DFT results

Within HSEsol, the (1 0 1) Al5MgSc4 surface (P4/mmm) (6.2 Å film) is found to have a work function φ of 3.79 eV.
Al2Co3Fe (P4/mmm) was studied in PBEsol+DMFT, where its largest long-lived d-shell local moment in the paramagnetic state equals 2.552 μ_B and its maximum instantaneous local moment of a d shell equals 2.768 μ_B.
the (1 0 0) Br3ClCs2Hg surface (Immm) (13.6 Å film) was studied in r2SCAN+SOC, where its computed VBM–CBM gap equals 1.50 eV.
the (11-20) Bi2NiPt surface (P-3m1) (4.3 Å film) was studied in GGA-PBEsol, where its N(E) within ~0.2 eV of E_F equals 0.508 states/eV per atom.
Within LDA+SOC, the (0 1 0) GeTi5 surface (Cmmm) (19.1 Å film) is found to have a work function φ of 4.76 eV.
LaZn3Al (I4mm) was studied in GGA-PBEsol, where its min. optical phonon freq. at Γ (imag. as negative) equals 66.63 cm⁻¹.
Within EAM (force field), CoCu (R-3m) is found to have a second-order elastic constant C44 of 47.25 GPa, a ν_VRH of 0.322, a polycrystalline longitudinal sound velocity of 4.953 km/s, a transverse wave speed c_T in a polycrystalline solid of 2.540 km/s and a Debye temperature Θ_D from the average sound velocity of 375.3 K.
Within HISS, PbMn2Cl6 (P-31m) is found to have a computed VBM–CBM gap of 4.83 eV.